Calculated properties

compound	symmetry	case	theory	remark	result
4H-silicon carbide	P63mc	Mg atom occupying a Si lattice site next to the F interstitial (Mg(Si)–F(i)), 4H polytype, charge +1, C1 but nearly Cs symmetry, local vibrational mode: the highest of 5, mostly of atoms other than the defect's F and Mg, in a phonon gap	r2SCAN meta-GGA	its lab check passed, but had no case like this; the ground state's spin is unsure	harmonic wavenumber shift on replacing ¹²C with ¹³C at a neighboring site 2.23 Å from the defect Mg atom -19.1 cm⁻¹
non-defect Si-O bond near the interface of a-SiO2 covered by a-La2O3	-	2.7 Å into the amorphous SiO2 from interface 1, total charge 0, reaction: Si-O + NH3 → Si-NH2 + H-O	RPBE	one path at one site in one model; not checked against measurements	initial-state energy, E_IS, with the lone neutral site and NH3 in the gas phase as the energy zero 0.13 eV; transition-state energy relative to the isolated neutral site and gas-phase NH3 2.73 eV; relative energy of the final state (zero: separated neutral site and NH3 gas molecule) -0.06 eV
ZrSSe/ZrSe2 heterobilayer (top/bottom) in AbC/BaC stacking, upper layer S-Zr-Se bottom to top	-	site letters run upward, cations lowercase and anions uppercase, layers constrained to equal in-plane lattice constants	HSE06-D3(BJ) on r2SCAN+rVV10 geometries	not checked against measurements; sensitive to the layer spacing, which this method didn't relax	total energy relative to the AbC AcB stacking 1.53 meV per unit cell
rutile germanium dioxide	P42/mnm	Cr atom occupying a Ge lattice site (Cr(Ge)), total magnetic moment 1 μB for q = +1 and 2 μB for q = 0	r2SCAN meta-GGA	one charge would lose its carrier to a band	mass-weighted displacement ΔQ between charge states +1 and 0 0.82 amu^½ Å; ΔR_max between charge states +1 and 0 0.05 Å
wurtzite AlN	P63mc	B on Al's site next to Ca on Al's site, charge +1, spin 1, about C1 symmetry, nucleus: Al with 4 N at 1.83 to 1.91 Å, 1.91 Å from the atom with the most spin	HSE06 hybrid DFT	-	²⁷Al nuclear quadrupole coupling constant (NQCC) 6.62 MHz; η 0.17; spin-up minus spin-down electron count in the atom's Voronoi cell -0.001 electrons; PAW-sphere s spin population of the atom -0.003 electrons; net p-electron spin within the atom's projector augmented-wave sphere -0.005 electrons; atomic d spin population ρ_d (PAW sphere) 0.004 electrons
gas-phase proton-transfer reaction Ta(OH)3I2 + H2O → Ta(OH)4I + HI	-	-	transition-state theory with Eckart tunneling on PBE0-D3(BJ)//ωB97X-D3(BJ)	the same calculation in ωB97M-V missed its lab check on rates; overstated, as the saddle lies below the reactants	log10(k_∞/cm³ molecule⁻¹ s⁻¹) at 100 °C -11.6; log10(k_∞/cm³ molecule⁻¹ s⁻¹) at 200 °C -12.1; log10(k_∞/cm³ molecule⁻¹ s⁻¹) at 300 °C -12.5; log10(k_∞/cm³ molecule⁻¹ s⁻¹) at 400 °C -12.7
the aqueous cleavage of the Si-Si bond of SiH3-SiH3 (a cluster model of silicon) by HF	-	no further explicit waters, etchant at 1 mol/L, direct path with no adduct	ωB97M-V/C-PCM//B3LYP-D4	this method missed its lab check	Gibbs energy change ΔG for forming the prereaction complex from the separated reactants at 25 °C 20.0 kJ mol⁻¹; Gibbs free energy of the TS relative to separated reactants, Si-F formation with Si-Si cleavage and H transfer, at 25 °C 189.7 kJ mol⁻¹; ΔG of the product complex vs. separated reactants (25 °C) -92.7 kJ mol⁻¹
H loss from adsorbed H2O to give OH* and H* on Ir(211) after preadsorption of 1.6 C5H5 per nm²	-	in-plane cell area 1.82 nm²	optB88-vdW//rev-vdW-DF2	the same calculation in rev-vdW-DF2 missed its lab check on clean surfaces' barriers; any barrier to entering the layer is left out	saddle-point energy with respect to the gaseous reactant -0.05 eV
amorphous In-Ga-Zn oxide (In:Ga:Zn = 1:4:1)	-	Ga atom (bonded to 4 O; to 5 O without the defect; 2.23 Å from the defect) at an O vacancy (charge +2; the missing O was bonded to 1 In and 3 Ga; nearest metals Ga at 2.1 Å, Ga at 2.2 Å, Ga at 2.3 Å, In at 2.5 Å and Ga at 3.1 Å)	r2SCAN meta-GGA	such values missed their lab check; a learned potential made the glass; includes a lasting rearrangement of the glass	nuclear quadrupole coupling constant C_Q of ⁷¹Ga 11.6 MHz; quadrupole asymmetry parameter η 0.89
reaction Si2H6* → 2 SiH3* on Si-terminated CoSi2(111) precovered with 2.7 (Cp) per nm²	-	in-plane cell area 1.49 nm²	RPBE//rev-vdW-DF2	the barrier may be far too high, as the path may not begin at the reactant's lowest pose; the layer rearranges into a higher form than its reference, and a lower one may exist; the search may have missed a lower arrangement of the layer; the clean surface's cell may differ in width	transition-state destabilisation relative to the clean surface, both energies referenced to the gas (positive = less stable) 0.80 eV
loss of one H atom from adsorbed OCHCHCO to the Rh(100) surface, leaving OCCHCO* and H*	-	-	harmonic transition-state theory on rev-vdW-DF2	this method missed its lab check on barriers	base-10 logarithm of the forward reaction rate constant in s⁻¹ at 200 °C 7.5; base-10 logarithm of the forward reaction rate constant in s⁻¹ at 300 °C 8.6; base-10 logarithm of the forward reaction rate constant in s⁻¹ at 400 °C 9.3; log₁₀(k_−1/s⁻¹), reverse step, per site with θ = 1 for each reacting adsorbate, T = 300 °C 8.0; log10 of the reactive sticking coefficient at 300 °C 0.0
amorphous oxide of Ga and Zn in the atomic ratio 1:5	-	Zn atom (bonded to 3 O and 1 H; to 4 O without the defect; 1.67 Å from the defect) at an O vacancy holding one H (charge +1; as H on metal; the missing O was bonded to 4 Zn; nearest metals Zn at 1.9 Å, Zn at 2.0 Å, Zn at 2.0 Å, Zn at 2.4 Å and Zn at 3.1 Å)	r2SCAN meta-GGA	such values missed their lab check; a learned potential made the glass	C_Q(⁶⁷Zn) -18.0 MHz; quadrupole asymmetry parameter η 0.71
monoclinic zirconia	P21/c	Mn atom occupying a Zr lattice site (Mn(Zr)), charge -1, spin 2, about C1 symmetry, nucleus: Zr with 7 O at 2.06 to 2.31 Å, 3.3 Å from the atom with the most spin	PBEsol on HSE06 geometries	hardly checked against measurements for such a metal; the isotropic part is numerically unsure by about 3 MHz; the isotropic part lacks core polarization	isotropic component of the ⁹¹Zr hyperfine tensor -2.21 MHz
2H-tungsten diselenide	-	Cl atom occupying a Se lattice site next to a N atom occupying a Se lattice site (Cl(Se)–N(Se)), 2H polytype, at the measured lattice, charge 0, C3v symmetry, local vibrational mode: the 3rd highest of 3, mostly of atoms other than the defect's N and Cl, in a phonon gap	r2SCAN meta-GGA	its lab check passed, but had no case like this	ν_harm 170 cm⁻¹; harmonic LVM frequency (defect nitrogen as ¹⁵N instead of ¹⁴N) 170 cm⁻¹
glassy SiO_x at x = 1.5 (Si44O66 structural model)	-	reaction Si-O + H2 → Si-H + H-O of one molecule with one Si-O bond, one reaction site chosen for its low-lying saddle point, scissile bond 1.66 Å, target Si with a first shell of 3 O and 1 Si, leaving O shared by 2 Si at an angle of 121°	r2SCAN+rVV10	barely checked against measurements; the glass is a bond-switching model; probably about 0.2 eV too low, to judge by coupled cluster on molecules	E_TS (vs. free gas + empty glass) 1.97 eV; barrier to reaction from the molecule's energetically most favourable state beside the bond 2.04 eV
amorphous oxide of In and Ga in the atomic ratio 1:5	-	O atom (bonded to 1 In and 2 Ga; to 1 In and 3 Ga without the defect; 2.04 Å from the defect) at interstitial H (charge -1; as a hydroxyl; nearest metals Ga at 2.4 Å, Ga at 2.6 Å, Ga at 2.7 Å, Ga at 2.7 Å and Ga at 2.8 Å)	r2SCAN meta-GGA	not checked against measurements; a learned potential made the glass; metals trap two of the electrons, and in HSE06 such forms are almost never as stable as charge +1; without the cell's charged background, about 0.2 eV higher per unit of positive charge; with the core hole its sign may differ	O 1s binding energy shift without final-state effects, relative to the O average in the defect-free film 0.21 eV; initial-state O 1s core-level shift (CLS) from the same atom's binding energy in the pristine structure -0.60 eV
hexagonal lanthanum oxide	-	Hf atom occupying a La lattice site next to a Zr atom occupying a La lattice site (Hf(La)–Zr(La)), +2 charge state, on the oxygen site with 4 lanthanum neighbors between 2.37 and 2.45 Å	r2SCAN meta-GGA	-	Bader charge on a single O atom at 1.3 Å from the defect centre -1.35 e; Bader charge on a single O atom at 1.8 Å from the defect centre -1.38 e; O Bader charge (mean of 2 atoms, 2.6 Å from defect centre) -1.37 e; La Bader charge (mean of 2 atoms, 2.8 Å from defect centre) 2.11 e; O Bader charge (mean of 2 atoms, 3.1 Å from defect centre) -1.35 e; Bader charge on a single O atom at 3.5 Å from the defect centre -1.40 e
alpha-cristobalite SiO2 (101) surface carrying 4.9 × 10¹⁴ single silanols/cm²	-	band of the Si-O stretch of O bonded to Hf and Si (mixed with the symmetric Hf-O stretch of O bonded to Hf and Si; the higher in wavenumber of 2 such; one mode per cell) at the reacting site after the step Hf-O-H* + SiH3(NiPr2) → Hf-O-SiH3* + HNiPr2 (earlier: HfCl4 binds at O-H and loses Cl as HCl, then H2O replaces the grafted group's Cl with OH, releasing HCl (three times)), in-plane cell area of 1.6 nm²	r2SCAN+rVV10	not checked against measurements; the product may have lower forms	IR intensity per cell with the field normal to the surface 4.7 km/mol
substitutional hydrogen on an oxygen site, H_O, in amorphous indium tin zinc oxide (In:Sn:Zn = 1:1:1)	-	average over sites	HSE06 hybrid DFT	a learned potential made the glass; not checked against measurements	H incorporation energy per atom in the vacancy, referenced to H2 gas, charge 0 when empty and +1 when filled, Fermi level at the CBM (negative is favorable) -0.44 eV; H incorporation energy per atom in the vacancy, referenced to H2 gas, charge +2 when empty and +1 when filled, Fermi level at the CBM (negative is favorable) -0.24 eV
V_O–F complex near the a-Al2O3/β-Ga2O3(-201) interface	-	6.0 Å deep, β-Ga2O3 side of interface 1	HISS	one site in one model; not checked against measurements	passivation reaction energy (negative if exothermic) exchanging atoms with F2 molecules (Fermi level at mid-gap of β-Ga2O3) -4.28 eV; passivation reaction energy (negative if exothermic) from HF, releasing 1/2 H2 (Fermi level at mid-gap of β-Ga2O3) -1.23 eV
aqueous Si-N acid hydrolysis of SiF3-NHSiH3 (SiN cluster model) with H3O⁺	-	with 1 more explicit water and 1 M etchant, adduct-forming associative path	r2SCAN-D4/SMD//B3LYP-D4	this method missed its lab check; with so few waters the separated reactants lie too high, so the etchant seems too reactive	Gibbs energy change ΔG for forming the prereaction complex from the separated reactants at 25 °C 31.0 kJ mol⁻¹; Gibbs free energy of the first transition state (Si-O bond formation) relative to the separated reactants at 25 °C 57.2 kJ mol⁻¹; G(first intermediate, adduct) − G(separated reactants) at 25 °C 7.1 kJ mol⁻¹; relative Gibbs energy of TS2 (hydrogen transfer, 25 °C, separated reactants as zero) 28.4 kJ mol⁻¹; ΔG(separated reactants → adduct Int2) at 25 °C 13.1 kJ mol⁻¹; TS3 free energy relative to infinitely separated reactants (Si–N scission with 2 H transfers, T = 25 °C) 42.0 kJ mol⁻¹
unsupported (0001) nanosheet of 7 cation layers taken from the wurtzite polymorph of AlN (P6_3mc)	-	2 × 2, OH⁻ and H⁺ adsorbed on the positive and negative faces respectively, 3 of each per cell, 1 Sc for Al per 33 Å² cell in the outermost cation layer on the negative side	r2SCAN+rVV10	not checked against measurements	solution energy (taking up rock-salt ScN and giving off wurtzite AlN) 1.603 eV per Sc
a shorted capacitor of polar (Pca21) HfO2 (001) between Zr(0001) electrodes	-	8 cation planes thick, hcp Zr strained to fit the film, abrupt single-domain model, polarization counted from cubic fluorite	RPBE on r2SCAN+rVV10 geometries	the same calculation in r2SCAN+rVV10 missed its lab check; the electrode is strained by up to 7.1%; an electrode reconstructed; includes any change in the interface's bonding	electron barrier with polarization pointing away from the electrode minus that with it pointing toward the electrode -0.24 eV
amorphous Ga2O3	-	O atom (neighbours Ga at 1.85 Å (which has 4 O), Ga at 1.91 Å (5 O), Ga at 1.96 Å (5 O); 2.31 Å from the defect) at an O vacancy (charge +2; the missing O was bonded to 4 Ga; nearest metals Ga at 2.1 Å, Ga at 2.2 Å, Ga at 2.3 Å, Ga at 2.5 Å and Ga at 3.4 Å), 1 eV broadening, energy scale calibrated to ZnO's measured peak	r2SCAN with half a core hole	such values missed their lab check; a learned potential made the glass	oxygen K-edge XAS onset (0.25 Mb cross-section threshold) 532.73 eV; centre of gravity of the oxygen K-edge X-ray absorption spectrum over 528–548 eV 539.27 eV; X-ray absorption peak energy E_p (O K edge, 1st of 4 peaks) 535.3 eV; energy position of oxygen K-edge XANES peak 2 of 4 537.0 eV; hν at O K-edge XAS peak 3 of 4 539.8 eV; O K-edge XAS peak position (4th of 4 peaks) 542.0 eV
interstitial H near the interface of SiO2 on Si0.75Ge0.25(110) strained to Si	-	depth of 4.3 Å in amorphous SiO2 from interface 1, 1 Si neighbor(s) in charge state +1, 1 Si neighbor(s) in charge state -1	r2SCAN meta-GGA	one site in one model; its rebonding leaves an atom further out short of a bond; the same calculation in HSE06 missed its lab check	(+1/-1) charge transition level above the VBM of Si0.75Ge0.25 0.21 eV
hcp Ru Σ7 (0001) twist grain boundary containing S	-	lowest-energy site, one solute atom per 1.33 nm²	r2SCAN meta-GGA	-	nearest Ru neighbor distance of the S solute 2.31 Å; S solute charge from Bader analysis -0.56 e; volume of the Voronoi polyhedron around the S solute 13.3 Å³
MoF6 adsorbate on a tetragonal MoSi2(112) slab with Si termination and a pre-existing H adlayer of 7.3 atoms nm⁻²	-	in-plane cell area 1.24 nm²	RPBE//rev-vdW-DF2	the same calculation in rev-vdW-DF2 missed its lab check on clean surfaces; the layer rearranges into a higher form than its reference, and a lower one may exist; a ligand has nearly left the adsorbed molecule	E_ads (negative if bound) -1.31 eV; change in E_ads with respect to the pristine surface (positive = less strongly bound) 0.61 eV
reaction in which OH⁻ cleaves the Hf–N bond of HfF3-NH2, a model fragment of an oxidised hafnium nitride surface, in an aqueous medium	-	3 extra explicit H2O, [etchant] = 1 M, hydrolysis pathway	PBE0-D3(BJ)/SMD//B3LYP-D4	this method missed its lab check; the change with temperature is unreliable; the metal has fewer neighbors than in many solids, so may react far more easily than its film; the metal may hold too few waters; ωB97M-V's barriers on metals are below measured ones	per-bond log10 TST rate (rate in s⁻¹) for 1 M etchant at T = 80 °C 4.5
aluminum antimonide	F-43m	H atom occupying a Sb lattice site (H(Sb)), uncharged, H shifted off its lattice site, akin to an interstitial next to a vacancy, 1E20 defects per cm³	PBEsol (partly with r2SCAN force constants) + T-matrix and Boltzmann transport	the same calculation in r2SCAN missed its lab check; rough, as an atom is too loosely held to be harmonic	average inverse relaxation time for phonon-defect scattering at 0.5 THz 9.2 ns⁻¹; average inverse relaxation time for phonon-defect scattering at 1 THz 210 ns⁻¹; average inverse relaxation time for phonon-defect scattering at 1.5 THz 100 ns⁻¹; average inverse relaxation time for phonon-defect scattering at 2 THz 110 ns⁻¹; average inverse relaxation time for phonon-defect scattering at 3 THz 180 ns⁻¹
O transfer from adsorbed CH3CH(CH3)O to the Si/Ti-terminated C54-TiSi2(131) surface (unit cell with a < b < c) to give CH3CHCH3* and O*	-	-	optB88-vdW//rev-vdW-DF2	the same calculation in rev-vdW-DF2 missed its lab check	reaction barrier measured from the adsorbed reactant 1.03 eV
vanadium carbide	Fm-3m	cleavage fracture on (110) planes, separated between two adjacent mixed V–C layers, originally 1.47 Å apart	r2SCAN meta-GGA	r2SCAN probably overstates the clean faces' magnetism	unrelaxed separation energy at an opening displacement of 1.05 Å 4.454 J/m2; unrelaxed separation energy at an opening displacement of 1.4 Å 5.521 J/m2; unrelaxed separation energy at an opening displacement of 1.9 Å 6.425 J/m2; unrelaxed separation energy at an opening displacement of 2.6 Å 7.039 J/m2; unrelaxed separation energy at an opening displacement of 3.6 Å 7.357 J/m2; unrelaxed cleavage energy at full separation 7.461 J/m2
gaseous ScPhCl2	-	name: dichloro(phenyl)scandium	B2GP-PLYP-D3(BJ)//ωB97X-D3(BJ)	not checked against measurements	vertical ionisation energy (VIE) 9.64 eV; ionization energy (adiabatic, cation rearranged) 8.03 eV; electron affinity at the fixed neutral geometry 0.89 eV; adiabatic EA with rearrangement of the anion 1.42 eV; VDE of the rearranged anion 1.68 eV